{"compound": "calcium titanate-type MgAl2O4", "method": "GAM", "energy relative to the Fd-3m structure [meV/atom]": 137.6}